Calculated properties

Crystal	Symmetry	Case	Theory	Remark	Conductivity effective mass along a at 300 K [mₑ]	Conductivity effective mass along b at 300 K [mₑ]	c-axis conductivity mass at 300 K [mₑ]
aluminum tetraoxycarbide (Al₄CO₄)	No. 36	holes	PBEsol on HSE06 bands	At their thermal speed the carriers would travel less than 0.5 nm between collisions, so transport in bands, which the calculation assumes, doesn't hold	5.6	20	14